Calculated properties

crystal & symmetry & functional & remark & mean electron effective mass [m_e] \\
\hline
SrCuBiTe₃ & P2₁/m & AK13 & - & 0.50 \\
BiTeF & P3m1 & PBEsol+D3(BJ) & doubtful: it relaxed to a cell whose proportions differ from the given one's by over 8% & 0.19 \\
Ca3S2Se & P-3m1 & LDA & - & 0.40 \\
NaSrIrH6 & P3m1 & r²SCAN+rVV10 & - & 0.94 \\
Rb₂Ca₂SbBi & P4mm & rev-vdW-DF2 & - & 0.18 \\
RbIrS₂ & R3m & r²SCAN+D3(BJ)-ATM & - & 0.44 \\
Ca₄ClF₃At₄ & I4̄2m & rVV10 & - & 0.23 \\
MgZn₂S₂Te & P3m1 & GLLB-SC & - & 0.20 \\
Sc₃Ga₂Al₂N₇ & R3̄m & TASK & - & 0.44 \\
La₂B₂O₄SeS & Cm & LDA & doubtful & 5.06 \\
LiLaTe₂ & R3̄m & r2SCAN & - & 0.44 \\
KAsF₄ & C2 & TASK & doubtful & 1.99 \\
KSbS2 & P-3m1 & r2SCAN & - & 0.25 \\
Mg₄N₂Se & Cmcm & r2SCAN & - & 0.19 \\
Zn₃Hg₃SeTe₅ & Pmm2 & r²SCAN+D4 & - & 0.04 \\
Lu₂PdZnO₆ & R3̄ & r2SCAN & - & 2.24 \\
Na₂TlSbSe₄ & I4̄2m & LDA & - & 0.77 \\
Zn₂SnSiSb₂P₂ & P1 & LDA & - & 0.30 \\
Ti₃Pt₃Ge₂Pb & I4̄m2 & r2SCAN & doubtful & 2.91 \\
Cs₂BaCl₄ & I4/mmm & HLE16 & doubtful & 1.25 \\
Pb₂BiNbO₆ & C2/m & HLE17 & - & 0.72 \\
YCuSnS₃ & P2₁/m & PBEsol & doubtful & 0.53 \\
ScBiSb2Se2Te4 & Pm & optB88-vdW & - & 0.24 \\
MgSc₂HfO₆ & R3̄ & PBEsol & doubtful & 2.96 \\